crystal	symmetry	functional	result
tetragonal CaAg₈Zn₄	I4/mmm	r2SCAN	interband ε_2 at 0.5 eV 99; interband ε_2 at 0.75 eV 48; interband ε_2 at 1 eV 27; interband ε_2 at 1.25 eV 30; interband ε_2 at 1.5 eV 20; interband ε_2 at 2 eV 10
Sc2Zr2SbAs	I4mm	r2SCAN	interband ε_2 at 3 eV 11; interband ε_2 at 5 eV 9.7